Calculated properties

With r²SCAN, we obtain for interstitial O at the Σ5 (310)[001] symmetric tilt grain boundary in rock-salt TiN (one solute atom per 0.57 nm²) (remark: not checked against measurements) a segregation energy from an interstitial site in bulk TiN (negative if bound) (most stable site) of -4.82 eV.